Computed values

formula	space group	method	unscreened free-electron (Drude) plasma energy [eV]	lowest principal unscreened plasma frequency [eV]	lowest plasmon energy [eV]	LSPR quality factor −ε′/ε″ (λ = 633 nm)	solar absorptance α_s (opaque) [%]	T_vis of a 10 nm film [%]
GaAl14Ge	Amm2, #38	r2SCAN	9.32	9.08	15.91	2.7	8	7